Calculated properties

InGaZnO₄:Lu (R3m, 25% substitution on the Ga site, [Lu] = 3.1×10²¹ cm⁻³), crystal with separate Ga and Zn layers, neutral dopants in a periodic supercell, undoped r2SCAN lattice parameters, without SOC by r2SCAN meta-GGA (remark: not checked against measurements) => number of delocalized host-band carriers per dopant atom 0.00
4H-SiC (P63mc) at a substitutional Ge doping level of 7.6×10²⁰/cm³ (1.56% of C lattice sites), periodic neutral impurity centers of 3m symmetry, pseudo-cubic site with a first shell of 4 Si, pristine r2SCAN lattice vectors, non-SOC calculation by TASK on r²SCAN geometries (remark: not checked against measurements; another form is close in energy, and other methods may prefer it) => number of delocalized host-band carriers per dopant atom 0.00
crystalline Si₃Ge (P-4m2) with 2.5×10²⁰ cm⁻³ of Sn impurities at 2.08% Ge-site occupancy, ordered-alloy model without spin-orbit coupling, periodic arrangement of neutral dopant atoms, undoped bulk r2SCAN cell dimensions by LAK on r²SCAN geometries (remark: not checked against measurements) => number of delocalized host-band carriers per dopant atom 0.00
O-site-doped ZnO (P63mc, [Se]/([Se]+[O]) = 2.78%, N_Se = 1.2×10²¹ cm⁻³), periodic dopants in charge state q = 0, undoped lattice parameters from r2SCAN, w/o SOC by r2SCAN meta-GGA (remark: not checked against measurements) => number of delocalized host-band carriers per dopant atom 0.00
4H-SiC (P63mc) at a substitutional N doping level of 7.6×10²⁰/cm³ (1.56% of Si lattice sites), periodically repeated neutral dopants, k site coordinated by 4 C, r2SCAN lattice constants of the pristine host, site symmetry m, no SOC by r2SCAN meta-GGA (remark: not checked against measurements; another form is close in energy, and other methods may prefer it; one dopant per cell can't show mixed charge states) => number of delocalized host-band carriers per dopant atom 0.00
β-Ga₂O₃ (C2/m) with substitutional Tl_Ga at a concentration of 1.6×10²¹ cm⁻³ (4.17% of Ga sites), charge-neutral periodic doping, site bonded to 6 oxygen atoms, cell fixed to the undoped r2SCAN lattice, dopant site symmetry m, no spin-orbit interaction by HSE06 on r²SCAN geometries (remark: not checked against measurements) => number of delocalized host-band carriers per dopant atom 0.00, computed band gap of the pristine host 4.149 eV
In-doped 4H-SiC (P6₃mc, 3.0×10²¹ cm⁻³, 6.25% of C sites substituted), neutral dopant in a periodic supercell, hexagonal site with 4 Si neighbors, undoped r2SCAN lattice parameters, 3m site symmetry, without SOC by HSE06 on r²SCAN geometries (remark: not checked against measurements; another form is close in energy, and other methods may prefer it; one dopant per cell can't show mixed charge states) => number of delocalized host-band carriers per dopant atom 0.00
SnO₂ (P42/mnm) with a substitutional sulfur concentration of 1.1×10²¹ cm⁻³ (2.08% of the oxygen positions), periodic array of neutral dopants, at the undoped r2SCAN lattice, site symmetry m, no spin-orbit coupling by TASK on r²SCAN geometries (remark: not checked against measurements; another form is close in energy, and other methods may prefer it) => number of delocalized host-band carriers per dopant atom 0.00
3C-SiC (space group F-43m) with 1.56% of the C atoms replaced by Ga (7.6×10²⁰ cm⁻³), periodic dopants in charge state q = 0, undoped lattice parameters from r2SCAN, w/o SOC by TASK on r²SCAN geometries (remark: not checked against measurements; one dopant per cell can't show mixed charge states) => number of delocalized host-band carriers per dopant atom 0.00
heavily bismuth-doped InAs (F-43m, 1.1×10²¹ dopant atoms/cm³ on 6.25% of the arsenic sites), periodic doping, neutral charge state, lattice vectors held at pristine r2SCAN+rVV10 values, SOC off by TASK on r²SCAN geometries (remark: not checked against measurements) => number of delocalized host-band carriers per dopant atom 0.00
InP (F-43m) with Bi on 1.56% of the P sites (3.1×10²⁰ cm⁻³), periodic array of neutral dopants, at the undoped r2SCAN+rVV10 lattice, no spin-orbit coupling by LAK on r²SCAN geometries (remark: not checked against measurements) => number of delocalized host-band carriers per dopant atom 0.00
crystalline Si₃Ge (P-4m2) with 7.5×10²⁰ cm⁻³ of C impurities at 6.25% Ge-site occupancy, ordered-alloy model without spin-orbit coupling, periodic arrangement of neutral dopant atoms, undoped bulk r2SCAN cell dimensions by r2SCAN meta-GGA (remark: not checked against measurements) => number of delocalized host-band carriers per dopant atom 0.00
heavily nitrogen-doped GaAs (F-43m, 1.4×10²¹ dopant atoms/cm³ on 6.25% of the arsenic sites), periodic dopants in charge state q = 0, undoped lattice parameters from r2SCAN, w/o SOC by r2SCAN meta-GGA (remark: not checked against measurements) => number of delocalized host-band carriers per dopant atom 0.00
4H-SiC (P63mc) at a substitutional Sn doping level of 3.8×10²⁰/cm³ (0.781% of C lattice sites), neutral dopant in a periodic supercell, hexagonal site with 4 Si neighbors, undoped r2SCAN lattice parameters, 3m site symmetry, without SOC by r2SCAN meta-GGA (remark: not checked against measurements; another form is close in energy, and other methods may prefer it) => number of delocalized host-band carriers per dopant atom 0.00
ZnO (P63mc) with Se on 6.25% of the O sites (2.6×10²¹ cm⁻³), periodic array of neutral dopants, at the undoped r2SCAN lattice, no spin-orbit coupling by LAK on r²SCAN geometries (remark: not checked against measurements) => number of delocalized host-band carriers per dopant atom 0.00
In-site-doped In₂O₃ (Ia-3) with [La]/([La] + [In]) = 3.12% (9.5×10²⁰ cm⁻³), ordered array of neutral impurities, 6 nearest-neighbor O, pure host's r2SCAN lattice, local symmetry 2, spin-orbit coupling neglected by TASK on r²SCAN geometries (remark: not checked against measurements; another form is close in energy, and other methods may prefer it) => number of delocalized host-band carriers per dopant atom 0.00
InP (F-43m) at a substitutional Bi doping level of 6.1×10²⁰ cm⁻³ (P-site dopant fraction x = 3.12%), periodic doping, neutral charge state, lattice vectors held at pristine r2SCAN+rVV10 values, SOC off by HSE06 on r²SCAN geometries (remark: not checked against measurements) => number of delocalized host-band carriers per dopant atom 0.00, computed band gap of the pristine host 1.393 eV, energy separation of filled and empty bands in the doped crystal at the calculated k-points 1.281 eV
Ge-doped 4H-SiC (P6₃mc, 3.0×10²¹ cm⁻³, 6.25% of Si sites substituted), neutral dopant in a periodic supercell, hexagonal site with 4 C neighbors, undoped r2SCAN lattice parameters, 3m site symmetry, without SOC by HSE06 on r²SCAN geometries (remark: not checked against measurements; another form is close in energy, and other methods may prefer it) => number of delocalized host-band carriers per dopant atom 0.00
Zn-site-doped ZnO (P63mc, [Ca]/([Ca]+[Zn]) = 6.25%, N_Ca = 2.6×10²¹ cm⁻³), periodic dopants in charge state q = 0, undoped lattice parameters from r2SCAN, w/o SOC by LAK on r²SCAN geometries (remark: not checked against measurements) => number of delocalized host-band carriers per dopant atom 0.00
heavily boron-doped InAs (F-43m, 1.1×10²¹ dopant atoms/cm³ on 6.25% of the indium sites), periodic doping, neutral charge state, lattice vectors held at pristine r2SCAN+rVV10 values, SOC off by LAK on r²SCAN geometries (remark: not checked against measurements) => number of delocalized host-band carriers per dopant atom 0.00
InGaZnO₄ (space group R3m) with 6.25% Sb substitution on the In sublattice (7.7×10²⁰ cm⁻³), crystal with separate Ga and Zn layers, neutral dopants in a periodic supercell, undoped r2SCAN lattice parameters, without SOC by LAK on r²SCAN geometries (remark: not checked against measurements; one dopant per cell can't show mixed charge states) => number of delocalized host-band carriers per dopant atom 0.00
InGaZnO₄:Ce (R3m, 25% substitution on the In site, [Ce] = 3.1×10²¹ cm⁻³), crystal with separate Ga and Zn layers, neutral dopants in a periodic supercell, undoped r2SCAN lattice parameters, without SOC by HSE06 on r²SCAN geometries (remark: not checked against measurements; one dopant per cell can't show mixed charge states) => number of delocalized host-band carriers per dopant atom 0.00
SnO₂ (P42/mnm) with a substitutional silicon concentration of 1.1×10²¹ cm⁻³ (4.17% of the tin positions), periodic dopants in charge state q = 0, undoped lattice parameters from r2SCAN, w/o SOC by LAK on r²SCAN geometries (remark: not checked against measurements) => number of delocalized host-band carriers per dopant atom 0.00
InGaZnO4 (R3m) with Sb on 25% of the Ga sites (3.1×10²¹ cm⁻³), crystal with Ga and Zn in separate layers, periodic array of neutral dopants, at the undoped r2SCAN lattice, no spin-orbit coupling by TASK on r²SCAN geometries (remark: not checked against measurements; one dopant per cell can't show mixed charge states) => number of delocalized host-band carriers per dopant atom 0.00
crystalline silicon (Fd-3m) with 9.2×10²⁰ cm⁻³ of germanium impurities occupying 1.85% of the lattice sites, periodic dopants in charge state q = 0, undoped lattice parameters from r2SCAN, w/o SOC by TASK on r²SCAN geometries (remark: not checked against measurements) => number of delocalized host-band carriers per dopant atom 0.00
SnO₂ (P42/mnm) with a substitutional hafnium concentration of 1.1×10²¹ cm⁻³ (4.17% of the tin positions), periodic dopants in charge state q = 0, undoped lattice parameters from r2SCAN, w/o SOC by HSE06 on r²SCAN geometries (remark: not checked against measurements) => number of delocalized host-band carriers per dopant atom 0.00, computed band gap of the pristine host 2.828 eV, energy separation of filled and empty bands in the doped crystal at the calculated k-points 2.983 eV
SiGe (F-43m) with Sn on 3.12% of the Ge sites (7.3×10²⁰ cm⁻³), ordered alloy, periodic array of neutral dopants, at the undoped r2SCAN lattice, no spin-orbit coupling by LAK on r²SCAN geometries (remark: not checked against measurements) => number of delocalized host-band carriers per dopant atom 0.00
SnO₂ (P42/mnm) with a substitutional selenium concentration of 1.1×10²¹ cm⁻³ (2.08% of the oxygen positions), periodic array of neutral dopants, at the undoped r2SCAN lattice, site symmetry m, no spin-orbit coupling by LAK on r²SCAN geometries (remark: not checked against measurements; another form is close in energy, and other methods may prefer it) => number of delocalized host-band carriers per dopant atom 0.00
crystalline silicon (Fd-3m) with 7.7×10²⁰ cm⁻³ of carbon impurities occupying 1.56% of the lattice sites, periodic dopants in charge state q = 0, undoped lattice parameters from r2SCAN, w/o SOC by TASK on r²SCAN geometries (remark: not checked against measurements) => number of delocalized host-band carriers per dopant atom 0.00
nitrogen-doped diamond (Fd-3m, 0.781% of C sites substituted, 1.4×10²¹ cm⁻³), periodic dopant array, charge state q = 0, cell fixed to the undoped r2SCAN lattice, local symmetry 3m, no SOC by HSE06 on r²SCAN geometries (remark: not checked against measurements; one dopant per cell can't show mixed charge states) => number of delocalized host-band carriers per dopant atom 0.00
O-site-doped ZnO (P63mc, [S]/([S]+[O]) = 6.25%, N_S = 2.6×10²¹ cm⁻³), periodic dopants in charge state q = 0, undoped lattice parameters from r2SCAN, w/o SOC by r2SCAN meta-GGA (remark: not checked against measurements) => number of delocalized host-band carriers per dopant atom 0.00
β-Ga₂O₃ (C2/m) with substitutional B_Ga at a concentration of 3.2×10²¹ cm⁻³ (8.33% of Ga sites), neutral dopants periodically arranged on sites with 4-fold oxygen coordination, undoped lattice constants from r2SCAN, SOC omitted by TASK on r²SCAN geometries (remark: not checked against measurements) => number of delocalized host-band carriers per dopant atom 0.00